We ran DFT (r2SCAN) on YOS in Cmce (evaluated at temperature T = 600 K) and found that its a-axis lattice thermal conductivity of a single 100 nm grain is 1.4 W/m-K, its b-axis κph within one 100 nm crystallite is 3.9 W/m-K and its lattice thermal conductivity along the c axis within a single 100 nm grain is 3.6 W/m-K.